Al(CH3CH(CH2)CH3)2F on Al/Ni-terminated NiAl(110) | detailed balance with unit sticking on r2SCAN+rVV10//rev-vdW-DF2 (remark: the same calculation in rev-vdW-DF2 missed its lab check on binding energies) | common logarithm of the desorption rate coefficient k_des in s⁻¹ at 200 °C -1.4 | common logarithm of the desorption rate coefficient k_des in s⁻¹ at 300 °C 2.1 | common logarithm of the desorption rate coefficient k_des in s⁻¹ at 400 °C 4.5
NH3 adsorbed on Ir(211) | detailed balance with unit sticking on r2SCAN+rVV10//rev-vdW-DF2 (remark: the same calculation in rev-vdW-DF2 missed its lab check on binding energies) | common logarithm of the desorption rate coefficient k_des in s⁻¹ at 200 °C -0.8 | common logarithm of the desorption rate coefficient k_des in s⁻¹ at 300 °C 2.0 | common logarithm of the desorption rate coefficient k_des in s⁻¹ at 400 °C 3.9